Calculated properties

formula, space group, method, result
NiMg2O3, No. 123, HSE06, theoretical min. direct gap 5.32 eV; density 4.68 g/cc; energy above the convex hull of competing phases 7 meV per atom
Hf3YN5, No. 63, HSE06, theoretical min. direct gap 1.51 eV; density 10.23 g/cc; energy above the convex hull of competing phases -36 meV per atom
Ag32N15S8O16F, No. 1, r2SCANh, theoretical min. direct gap 1.81 eV; theoretical band gap including spin-orbit coupling 1.78 eV; density 6.30 g/cc; energy above the convex hull of competing phases 417 meV per atom
Be2Si2C3, No. 119, r2SCAN, theoretical min. direct gap 1.88 eV
Al2GeSiTe2, No. 164, HSE06, theoretical min. direct gap 1.65 eV; theoretical band gap including spin-orbit coupling 1.42 eV
CrHg3O5, No. 143, r2SCAN, theoretical min. direct gap 2.05 eV
Al2Lu2C3, No. 166, HSE06, theoretical min. direct gap 0.78 eV; theoretical band gap including spin-orbit coupling 0.25 eV
ScSb3O14P2, No. 166, r2SCAN+rVV10, theoretical min. direct gap 3.79 eV